Simulation summary

crystal  case  method  effective coordination number (ECN) of Ca  average bond length of Ca [Å]  effective coordination number (ECN) of O  average bond length of O [Å]
antipolar orthorhombic (Pbca) Hf0.5Zr0.5O2 with Ca on 3.12% of the cation sites and Ta on 6.25% of the cation sites  stress-free, one quasi-random Zr15Hf14Ta2CaO64 cell  r2SCAN+rVV10  6.8  2.300  3.4  2.133